Simulation summary

ordered Li3Ta0.5Nb0.5O4 [P-1] / DFT-r2SCAN (remark: doubtful: it includes the strain energy of another functional's geometry) / energy of mixing from Li3TaO4 and Li3NbO4 in the C2/m structure -0.383 meV/atom